DFT results

transition-state theory on RPBE//r²SCAN+rVV10 run on alpha-cristobalite SiO2 (101) surface, single silanol coverage 4.9 /nm², reaction O-Ru(EtCp)* + H2O → O-Ru(OH)* + EtCpH (co-reactant's ligand exchange; following O-H* + Ru(EtCp)(dmpd) → O-Ru(EtCp)* + Hdmpd; the grafted Ru is bonded to one O and one OH of the surface; dmpd = 2,4-dimethylpentadienyl), 1.63 nm² simulation cell (remark: r2SCAN+rVV10 missed its lab check on barriers; a lower path may exist; a spin crossing wasn't calculated; the products lie above the transition state) finished: log10 of the reaction rate per free site in s⁻¹ from the gas at 1 Torr and 100 °C = -6.8, log10 of the reaction rate per free site in s⁻¹ from the gas at 1 Torr and 200 °C = -5.2, log10 of the reaction rate per free site in s⁻¹ from the gas at 1 Torr and 300 °C = -4.2, log10 of the reaction rate per free site in s⁻¹ from the gas at 1 Torr and 400 °C = -3.4, log10 of the rate constant in s⁻¹ from the adsorbed state at 100 °C = -0.9, log10 of the rate constant in s⁻¹ from the adsorbed state at 200 °C = 1.8
transition-state theory on rev-vdW-DF2//r²SCAN+rVV10 run on H/Si(111), reaction Si3H8(g) + H* → SiH3* + Si2H6(g) (exchange with a surface group; the molecule's Si atom gives one of its own H atoms to the leaving group, and takes the surface's) at a surface Si atom, 1.15 nm² simulation cell (remark: not checked against measurements; a higher saddle may lie on the way) finished: log10 of the reaction rate per free site in s⁻¹ from the gas at 1 Torr and 400 °C = -8.9, log10 of the reaction rate per free site in s⁻¹ from the gas at 1 Torr and 600 °C = -6.5, log10 of the reaction rate per free site in s⁻¹ from the gas at 1 Torr and 800 °C = -4.9, log10 of the reaction rate per free site in s⁻¹ from the gas at 1 Torr and 1000 °C = -3.7, log10 of the rate constant in s⁻¹ from the adsorbed state at 400 °C = 0.1, log10 of the rate constant in s⁻¹ from the adsorbed state at 600 °C = 2.9